Q: What does PET-OMat-S (machine-learned potential) give for MoV2TaC4 (space group R3m) (remark: without LO-TO splitting)?
A: The highest phonon wavenumber at q = 0 (without LO–TO splitting) is 671 cm^-1.

Q: What does PBEsol+SOC give for Ti4ZrRh (space group P4/mmm)?
A: The near-Fermi-level density of states (DOS, window half-width ≈ 0.2 eV) is 1.029 states/eV per atom.

Task: estimate the r²SCAN result for BeZn2OTe2 (space group P63mc).
Answer: formation enthalpy -0.75 eV atom⁻¹

Q: What does PET-MAD-S 1.6 (machine-learned potential) give for Al6P3AsSb2 (space group P3m1) (under uniaxial strain of +1% in the [0001] direction, other dimensions fixed)?
A: The energy relative to the unstrained structure is 1.055 meV/atom and the stress along the uniaxial loading direction (positive for tension) is 1.425 GPa.

Task: estimate the HSE result for ScAl2N3 (space group I-4m2) (-1% uniaxial strain along [001]).
Answer: theoretical direct band gap 3.637 eV

Q: What does PBEsol+SOC give for MgMnPt4Au2N2 (space group I4/mmm) (remark: not the ground state)?
A: The near-Fermi-level density of states (DOS, window half-width ≈ 0.2 eV) is 0.312 states/eV per atom, the maximum local spin moment is 3.337 μB and the maximum magnitude of the site-projected orbital moment is 0.018 μB.

Q: What does sX-LDA give for PbCdSn2Se4 (space group Pmmm)?
A: The V/N is 25.6 Å3/atom.

Task: estimate the HSE result for CaPt3P (space group I4mm).
Answer: near-Fermi-level density of states (DOS, window half-width ≈ 0.2 eV) 0.505 states/eV per atom